KAs₄O₆I in P6/mmm, +1% isotropic strain within the (0001) plane; DFT (PBEsol); harmonic average of the effective mass of holes over crystal directions 0.864 mₑ; strain-induced change in total energy 2.013 meV atom⁻¹; average in-plane stress (σxx + σyy)/2 (tensile > 0) 1.836 GPa